{"compound": "β-Si3N4", "system": "(C_Si + B_Si) complex", "method": "DFT-r2SCAN", "remark": "some electrons of B_Si–C_Si(-4) may be the host's own; B_Si–C_Si(-4) may not be converged", "E(4-/3-) - E_VBM [eV]": 4.62}
{"compound": "CuGa3As2Te2", "space_group": "P-4m2", "system": "point defect As_Te", "method": "r²SCAN+rVV10 with HSE06 band edges", "E(-/0) - E_VBM [eV]": 0.04, "E_CBM - E(-/0) [eV]": 0.90}